Simulation summary

Q: What does HSE06@PBE give for the (010) monoclinic Al1 Ga1 N2 surface (Cm, no. 8) (6.3 Å film)?
A: The ionization energy is 6.72 eV.

Task: estimate the BEEF-vdW result for hexagonal Cu1 Ga2 Ti6 (P$\bar{6}$2m, no. 189).
Answer: density of states N(E) averaged over approximately E$_{F}$ ± 0.4 eV 1.205 states/eV per atom

Task: estimate the PBEsol+DMFT result for orthorhombic Ni1 Ru3 Si3 Zr2 (Amm2, no. 38).
Answer: long-time d-shell moment in the paramagnet (maximum over sites) 0.122 μ_B, largest unscreened (instantaneous) d-shell local moment 1.470 μ_B and m*/m$_{band}$ 1.152

Task: estimate the DFT-r2SCAN result for a Ta$_\text{Sc}$ center (8-fold site) in tetragonal Ir5 Sc4 Y1 (P4/mmm, no. 123) (1 in 16).
Answer: a-axis lattice constant 3.169 Å, length of lattice vector c 17.13 Å, avg. dopant–NN distance (8 neighbors) 2.725 Å and lattice volume change on a per-atom basis 0.096 %

Task: estimate the PET-OMat-S (machine-learned potential) result for cubic As1 Mn2 V1 (Fm$\bar{3}$m, no. 225).
Answer: lowest zone-center optical phonon frequency (negative if imaginary) 167.4 cm^-1

Q: What does DFT (LDA) give for the (110) tetragonal Ag1 Ni2 Si1 surface (P4/mmm, no. 123) (3.9 Å film) (remark: doubtful: it includes the strain energy of another functional's geometry)?
A: The surface formation energy is 1.84 J m⁻².

Task: estimate the DFT-r2SCAN result for hexagonal Y1 Zn6 Zr1 (P$\bar{6}$m2, no. 187).
Answer: density of states N(E) averaged over approximately E$_{F}$ ± 0.4 eV 0.417 states/eV per atom

Task: estimate the DFT-r2SCAN result for the (100) tetragonal Cd3 Mg2 Se2 Te3 surface (I$\bar{4}$m2, no. 119) (4.5 Å film).
Answer: E$_{vac}$ − E$_{CBM}$ 3.61 eV

Q: What does DFT-r2SCAN give for orthorhombic B1 F5 Sr1 (Amm2, no. 38)?
A: The V/N is 12.2 A^3/atom.

Q: What does rev-vdW-DF2 give for orthorhombic S4 Te1 Zr1 (Pmn2$_{1}$, no. 31)?
A: The a-axis lattice constant is 3.725 Å, the cell parameter along the b axis is 6.580 Å and the length of lattice vector c is 11.65 Å.

Task: estimate the DFT (LDA) result for monoclinic Cd1 Hg1 S5 Zn3 (Pm, no. 6).
Answer: m$_{e}$* 0.12 m_e

Q: What does DFT (LDA) give for a Mo$_\text{W}$ center in cubic Ir1 O6 W1 (Fm$\bar{3}$m, no. 225) (1 in 4) (remark: doubtful: a missing or small moment may come from starting with too little spin, or none)?
A: The net spin magnetization integrated over the cell is 0.001 μ_B and the largest on-site spin moment is 0.001 μ_B.

Task: estimate the DFT-HSE06 result for tetragonal C1 Cr1 N1 Ti1 (P4mm, no. 99).
Answer: computed energy gap 0.00 eV

Q: What does DFT-r2SCAN give for a S$_\text{As}$ center in orthorhombic As2 Ga3 In1 P2 (Amm2, no. 38) (1 in 8)?
A: The ΔE$_{sub}$ is 0.37 eV.

Task: estimate the DFT-r2SCAN result for a neutral V$_\text{O}$ center in trigonal Ba1 Fe1 I1 O6 (P312, no. 149) (27-atom cell) (remark: not the ground state).
Answer: net spin magnetization integrated over the cell 15 μ_B and largest on-site spin moment 4.012 μ_B

Q: What does DFT-r2SCAN give for a neutral Pd-on-Au antisite (site 2 of 3) in PdAu3 (Pmm2) (32-atom cell)?
A: The density of states N(E) averaged over approximately E$_{F}$ ± 0.4 eV is 0.364 states/eV per atom.